Simulation summary

At the LAK on r2SCAN geometries level, an In atom (bonded to 6 O; to 5 O without the defect; 3.99 Å from the defect) at an O vacancy (charge +2; the missing O was bonded to 2 In and 2 Zn; nearest metals In at 2.0 Å, Zn at 2.5 Å, In at 2.6 Å, Zn at 3.1 Å and Zn at 3.3 Å) in InGaZnO4 (amorphous, low density, 5.53 g/cm³) (remark: such values missed their lab check, which had only other elements; a learned potential made the glass; includes a lasting rearrangement of the glass) shows a ¹¹⁵In nuclear quadrupole coupling constant (C_Q) of 194 MHz.
According to PBEsol ΔSCF on r2SCAN geometries, a fluorine dopant on an oxygen site paired with a phosphorus dopant on a silicon site in alpha-quartz silicon(IV) oxide [P3221] (charge 0, atom: F with 1 Si at 1.58 Å, part of the defect) (remark: such values missed their lab check, which had only other elements) has a F 1s binding energy minus that of fluorine substituting for oxygen in charge state +1 of -4.00 eV.
At the r2SCAN ΔSCF on r2SCAN+rVV10 geometries level, a C atom (in C2H5S; bonded to 2 H, C and S) of the adsorbed product of the step EtSH → SEt* + H* (EtSH dissociates at a bond to H) on adsorbate-free Ru(0001) (adsorption density 0.99 nm⁻²) (remark: its lab check passed, but had no case like this; the product may have lower forms) shows a C 1s BE (vs. EF, one-point calibration to experiment) of 284.93 eV.
According to HSE, N on Si's site near the interface of Al2O3 on Si(001) (3.5 Å into the Si from interface 1, the upper (001) face of Si against Al2O3) (remark: one site in one model; shallow levels aren't counted; includes a wider rearrangement of the stack) has an equilibrium trap charge state with EF at Ev of Si of 1 e and a q at EF = E_CBM of Si of -1 e.